Formula & Symmetry & System & Functional & Result \\
\hline
VPt & P4/mmm & +1% uniaxial strain along [001] & PBEsol+D3(BJ)-ATM & lowest ω_opt(Γ) (< 0 if imaginary) 181.2 cm⁻¹ \\
Na2YSbTe4 & P2/m & - & r²SCAN & lowest ω_opt(Γ) (< 0 if imaginary) 42.69 cm⁻¹; mean electronic dielectric constant ε∞ 9.464; directionally averaged long-wavelength refractive index 3.076 \\